DFT results

Formula & System & Functional & Remark & Initial-state In 1s core-level shift (CLS) from the mean In binding energy in the defect-free film [eV] & Defect-induced initial-state shift in the In 1s binding energy of the same atom [eV] \\
\hline
InGaZnO$_4$ in the amorphous phase & In atom (bonded to 6 O; 3.94 Å from the defect) at an O vacancy holding one H (charge +1; as H on metal; the missing O was bonded to 1 In, 2 Ga and 1 Zn; nearest metals Zn at 2.0 Å, Ga at 2.2 Å, In at 2.3 Å, Zn at 3.3 Å and Ga at 3.4 Å) & DFT (r2SCAN) & not checked against measurements; a learned potential made the glass; includes a lasting rearrangement of the glass; without the cell's charged background, about 0.2 eV higher per unit of positive charge; with the core hole its sign may differ & -0.13 & -0.08 \\